Within PBEsol on HSE06 geometries, a N dopant on a P site neighboring an O dopant on a P site in zinc-blende gallium(III) phosphide (charge 0, spin 1/2, about Cs symmetry, nucleus: P with 4 Ga at 2.35 to 2.43 Å, 2.43 Å from the atom with the most spin, mean of 2 alike) (remark: the isotropic part lacks core polarization; in a test radical the isotropic part was over 25% off the all-electron value) is found to have an isotropic ³¹P hyperfine coupling constant of 113 MHz and a ³¹P anisotropic hyperfine coupling constant b (A∥ = a + 2b) of 19.4 MHz.